the reaction HCOOH* → HCOO* + H* on Ru(101̄5) precovered with 1.2 DMBD per nm² (1.69 nm² cell, dmbd: 2,3-dimethylbutadiene) was studied in rev-vdW-DF2 (remark: this method missed its lab check on clean surfaces' barriers; the clean surface's cell may differ in width), where its transition-state energy relative to that on the clean surface, both referenced to the gas phase equals -0.04 eV.
HCOOH(ads) → CHOH(ads) + O(ads) on acetylacetonate-covered Rh(111) (1.3 ligands/nm²) (1.57 nm² cell, acac: acetylacetonate) was studied in RPBE//rev-vdW-DF2 (remark: the barrier may be too high, as the path starts above the reactants' lowest state; the clean surface's value is doubtful; the clean surface's cell may differ in width), where its transition-state energy relative to that on the clean surface, both referenced to the gas phase equals 0.01 eV.
Within RPBE//rev-vdW-DF2, the reaction MoOCl4* + Si* → MoOCl3* + SiCl* on Mo(321) precovered with 5.4 Si per nm² (1.11 nm² cell) (remark: only an estimate, as no saddle converged; the clean surface's value is doubtful) is found to have a transition-state energy relative to that on the clean surface, both referenced to the gas phase of 3.15 eV.